Calculated properties

r²SCAN gives interstitial germanium diffusion in zircon-type HfSiO4 (path: the lowest for long-range travel along one line, charge +4) (remark: depends on the cell's size; not checked against measurements) a barrier height for migration of 1.21 eV.

HSE06 predicts that Cl migration by the vacancy mechanism in cubic Y2O3 (space group Ia-3) (path: the lowest for long-range travel, on O's site, paired with a vacancy of O, charge +1) (remark: a change of spin could lower the barrier; not checked against measurements) has a barrier height for migration of 2.19 eV.

PBEsol on r2SCAN geometries predicts that interstitial lithium diffusion in Zr (space group P6_3/mmc, No. 194) (remark: not checked against measurements; activation energies built on it missed their lab check) has an Em along [001] of 0.06 eV and a migration barrier in all three dimensions of 0.26 eV.

r²SCAN predicts that diffusion of the pair of substitutional C and a vacancy on N sites along the (11-21) twin boundary in WC-type TaN (remark: not checked against measurements) has an activation energy for migration along [1-100] of 3.78 eV, an activation energy for migration along [11-2-6] of 4.54 eV, a migration barrier along the easiest direction, referenced to bulk of -0.78 eV and a migration barrier in the easiest direction minus the bulk's, plus the segregation energy of -2.24 eV.

RPBE on r2SCAN geometries gives chromium diffusion via vacancies in ScAl (space group Pm-3m, No. 221) (on Sc's site, paired with a vacancy of Sc) (remark: not checked against measurements; the whole cell distorts, so it may depend on the cell's size; an upper bound; activation energies built on it missed their lab check) a migration barrier in all three dimensions of 1.40 eV and a peak energy of the highest impurity–vacancy exchange step, measured from the most strongly bound impurity–vacancy pair of 1.32 eV.

RPBE on r2SCAN geometries predicts that potassium diffusion via vacancies in NbB2 (space group P6/mmm, No. 191) (on Nb's site, paired with a vacancy of Nb) (remark: not checked against measurements; activation energies built on it missed their lab check) has a migration barrier within the (001) plane of 5.98 eV, an upper bound on the migration barrier for three-dimensional diffusion of 8.39 eV and a peak energy of the highest impurity–vacancy exchange step, measured from the most strongly bound impurity–vacancy pair of 3.01 eV.

RPBE on r2SCAN geometries gives interstitial molybdenum diffusion in HfB2 (space group P6/mmm, No. 191) (remark: not checked against measurements; a lower path may be missing) a migration barrier within the (001) plane of 2.18 eV, an upper bound on the migration barrier for three-dimensional diffusion of 2.28 eV and a migration barrier for purely interstitial diffusion, without occupying a host lattice site of 0.96 eV.

optB86b-vdW on r2SCAN geometries gives interstitial sodium diffusion in TaB2 (space group P6/mmm, No. 191) (remark: not checked against measurements) a migration barrier within the (001) plane of 1.31 eV, a migration barrier in all three dimensions of 1.95 eV, a solution energy at the highest saddle point, relative to bulk Na of 12.69 eV, an energy of the true interstitial relative to the lowest-energy configuration, in which it occupies a host site of 1.12 eV and a migration barrier for purely interstitial diffusion, without occupying a host lattice site of 0.19 eV.

r²SCAN gives platinum diffusion via vacancies in Ta2N (space group P-31m, No. 162) (on Ta's site, paired with a vacancy of Ta) (remark: not checked against measurements; activation energies built on it missed their lab check) an Em along [001] of 3.69 eV, an upper bound on the migration barrier for three-dimensional diffusion of 3.92 eV and a peak energy of the highest impurity–vacancy exchange step, measured from the most strongly bound impurity–vacancy pair of 1.79 eV.

RPBE gives diffusion of the interstitial N along the coincidence interface of C54 TiSi2(001) with Ta-terminated WC-type TaN(0001) (matched at 7:19 surface cells, rotated by 4.2°, TaN strained by -1.2% and -1.8%, with a the shortest axis and c the longest) (remark: the same calculation in r2SCAN missed its lab check; an idealized interface; not relaxed in its magnetic state) an activation energy for migration along [110] of 2.09 eV, a migration energy barrier for the in-plane direction perpendicular to [110] of 2.09 eV, a migration barrier along the easiest direction, referenced to bulk of 1.27 eV and a migration barrier in the easiest direction minus the bulk's, plus the segregation energy of -0.90 eV.

RPBE on r2SCAN geometries gives V migration by the vacancy mechanism in OsAl (space group Pm-3m) (on Al's site, paired with a vacancy of Al) (remark: not checked against measurements; a lower, disordered structure isn't counted; activation energies built on it missed their lab check) a migration barrier in all three dimensions of 4.34 eV and a peak energy of the highest impurity–vacancy exchange step, measured from the most strongly bound impurity–vacancy pair of 4.34 eV.

HSE06 predicts that Ge migration by the vacancy mechanism in zinc-blende AlAs (space group F-43m) (path: the lowest for long-range travel, on Al's site, paired with a vacancy of Al, charge -2) (remark: not checked against measurements) has a barrier height for migration of 2.19 eV, a migration volume ΔVm = ∂Em/∂P of -0.3 Å^3, a rate of change of the diffusion barrier with equibiaxial tensile strain in the (001) plane, lowest value over orientations of -46 meV/%, a rate of change of the diffusion barrier with equibiaxial tensile strain in the (001) plane, highest value over orientations of 98 meV/%, a (∂Em/∂ε)_min over orientations, uniaxial stress along [110], tension positive of -33 meV/% and a max. dE_m/dε over orientations (uniaxial stress ∥ [110], tensile ε > 0) of 55 meV/%.

optB86b-vdW on r2SCAN geometries predicts that beryllium diffusion via vacancies in NiAl (space group Pm-3m, No. 221) (on Al's site, paired with a vacancy of Al) (remark: not checked against measurements; an upper bound; activation energies built on it missed their lab check) has a migration barrier in all three dimensions of 1.85 eV and a peak energy of the highest impurity–vacancy exchange step, measured from the most strongly bound impurity–vacancy pair of 1.70 eV.

optB86b-vdW on r2SCAN geometries predicts that palladium diffusion via vacancies in Ni2Al3 (space group P-3m1, No. 164) (on Ni's site, paired with a vacancy of Ni) (remark: not checked against measurements; the whole cell distorts, so it may depend on the cell's size; activation energies built on it missed their lab check) has a migration barrier within the (001) plane of 2.41 eV, an upper bound on the migration barrier for three-dimensional diffusion of 2.51 eV and a peak energy of the highest impurity–vacancy exchange step, measured from the most strongly bound impurity–vacancy pair of 2.41 eV.

optB86b-vdW on r2SCAN geometries gives Cd migration by the interstitial mechanism in TiB2 (space group P6/mmm) (remark: not checked against measurements) a migration barrier within the (001) plane of 2.54 eV, a migration barrier in all three dimensions of 3.00 eV, an energy of the true interstitial relative to the lowest-energy configuration, in which it occupies a host site of 2.28 eV and a migration barrier for purely interstitial diffusion, without occupying a host lattice site of 0.26 eV.

r²SCAN predicts that niobium diffusion via vacancies in PtAl2 (space group Fm-3m, No. 225) (on Al's site, paired with a vacancy of Al) (remark: not checked against measurements; activation energies built on it missed their lab check) has a migration barrier in all three dimensions of 1.24 eV and a peak energy of the highest impurity–vacancy exchange step, measured from the most strongly bound impurity–vacancy pair of 1.24 eV.

PBEsol on r2SCAN geometries gives interstitial antimony diffusion in ZrSi2 (space group Cmcm, No. 63) (axes c < a < b) (remark: not checked against measurements) a migration barrier within the (010) plane of 2.14 eV, an upper bound on the migration barrier for three-dimensional diffusion of 3.40 eV and a solution energy at the highest saddle point, relative to bulk Sb of 6.18 eV.

PBEsol predicts that diffusion of tungsten-site gold via tungsten vacancies in W (space group Im-3m, No. 229) (path: the lowest for long-range travel) has a barrier height for migration of 1.84 eV.

RPBE on r2SCAN geometries predicts that interstitial antimony diffusion in NbSi2 (space group P6_222, No. 180) (remark: not checked against measurements) has an Em along [001] of 2.27 eV, a migration barrier in all three dimensions of 2.66 eV and a solution energy at the highest saddle point, relative to bulk Sb of 6.75 eV.

PBEsol on r2SCAN geometries gives hafnium diffusion via vacancies in NbN (space group P-6m2, No. 187) (on Nb's site, paired with a vacancy of Nb) (remark: not checked against measurements; activation energies built on it missed their lab check) a migration barrier within the (001) plane of 3.14 eV, an upper bound on the migration barrier for three-dimensional diffusion of 3.31 eV and a peak energy of the highest impurity–vacancy exchange step, measured from the most strongly bound impurity–vacancy pair of 2.67 eV.

HSE06 gives diffusion of the pair of substitutional As and a vacancy on Si sites along the Σ5 (001) twist grain boundary in diamond-cubic Si (charge 0) (remark: not checked against measurements) an activation energy for migration along [-130] of 2.72 eV.

PBEsol predicts that Al_Ir-V_Ir pair in Al3Ir (space group P6_3/mmc, No. 194) (remark: the same calculation in r2SCAN missed its lab check on diffusion in compounds; its lowest form is Al vacancy plus 2 × Al on Ir's site; a lower path may exist; may depend on the cell's size; may not be converged with the cell's size; the crystal distorts easily, so it may depend on the cell) has an activation energy for migration within the ab plane of 3.41 eV, a migration energy in the basal plane, referenced to the lowest-energy metastable state on the migration path of 2.93 eV, an energy of the saddle point for in-plane (basal) diffusion above the unreconstructed defect configuration of 3.13 eV, a migration barrier along c of 3.41 eV, a c-direction migration barrier Em (reference: lowest metastable intermediate on the path) of 2.93 eV and an ETS for migration along [001], with the unreconstructed defect as the energy zero of 3.13 eV.

PBEsol predicts that diffusion of the pair of substitutional Si and a vacancy on Al sites along the Σ5 (210)[001] symmetric tilt grain boundary in L12 Al3Sc (remark: not checked against measurements) has an activation energy for migration along [001] of 1.04 eV, an activation energy for migration along [1-20] of 1.04 eV, a migration barrier along the easiest direction, referenced to bulk of -0.02 eV and a migration barrier in the easiest direction minus the bulk's, plus the segregation energy of -1.36 eV.

r²SCAN predicts that palladium diffusion via vacancies in Mo3Si (space group Pm-3n, No. 223) (on Mo's site, paired with a vacancy of Mo) (remark: not checked against measurements; an upper bound; activation energies built on it missed their lab check) has an Em along [010] of 3.10 eV, an upper bound on the migration barrier for three-dimensional diffusion of 3.33 eV and a peak energy of the highest impurity–vacancy exchange step, measured from the most strongly bound impurity–vacancy pair of 1.79 eV.

RPBE predicts that diffusion of the interstitial F along the coherent interface of C54 TiSi2(001) with O-terminated α-quartz SiO2(0001) (matched at 1:1 surface cells, rotated by 0.1°, SiO2 strained by -2.9% and -3.4%, with a the shortest axis and c the longest) (remark: the same calculation in r2SCAN missed its lab check; an idealized interface) has an activation energy for migration along [110] of 1.68 eV and a migration energy barrier for the in-plane direction perpendicular to [110] of 1.68 eV.

PBEsol gives interstitial fluorine diffusion in zincblende ZnSe (path: the lowest for long-range travel, charge -1) (remark: not checked against measurements) a barrier height for migration of 1.08 eV, a migration volume ΔVm = ∂Em/∂P of -1.7 Å^3, a rate of change of the diffusion barrier with equibiaxial tensile strain in the (001) plane, lowest value over orientations of -31 meV/%, a rate of change of the diffusion barrier with equibiaxial tensile strain in the (001) plane, highest value over orientations of 24 meV/%, a (∂Em/∂ε)_min over orientations, uniaxial stress along [110], tension positive of -54 meV/% and a max. dE_m/dε over orientations (uniaxial stress ∥ [110], tensile ε > 0) of 23 meV/%.

RPBE on r2SCAN geometries predicts that Ni migration by the interstitial mechanism in NbC (space group Fm-3m) (remark: not checked against measurements; the ideal crystal is unstable in this method) has a migration barrier in all three dimensions of 2.42 eV and a solution energy at the highest saddle point, relative to bulk Ni of 6.26 eV.

RPBE gives diffusion of the pair of substitutional P and a vacancy on Ti sites along the (113) twin boundary in C54 TiSi2 (with a the shortest axis and c the longest) (remark: not checked against measurements; a lower path may exist) an activation energy for migration along [1-10] of 3.60 eV.

PBEsol on r2SCAN geometries gives interstitial cadmium diffusion in TiN (space group Fm-3m, No. 225) (remark: not checked against measurements) a migration barrier in all three dimensions of 0.55 eV and a solution energy at the highest saddle point, relative to bulk Cd of 14.79 eV.

RPBE predicts that diffusion of the pair of substitutional Al and a vacancy on Ni sites in bulk MnP-type NiSi (remark: not checked against measurements; a path might leave an antisite behind) has a migration energy (Em) of 1.96 eV.

RPBE predicts that the Si adatom on Si-terminated C11b WSi2(101) (ideal cut, lowest-energy termination) (remark: the same calculation in r2SCAN missed its lab check on pure metals' adatoms; this ideal face wouldn't be stable in equilibrium) has an Em (∥ [010]) of 0.56 eV and an Em (⊥ [010]) of 0.59 eV.

optB86b-vdW on r2SCAN geometries predicts that Be migration by the vacancy mechanism in NiSi2 (space group Fm-3m) (on Si's site, paired with a vacancy of Si) (remark: not checked against measurements; an upper bound; activation energies built on it missed their lab check) has a migration barrier in all three dimensions of 1.33 eV and a peak energy of the highest impurity–vacancy exchange step, measured from the most strongly bound impurity–vacancy pair of 1.25 eV.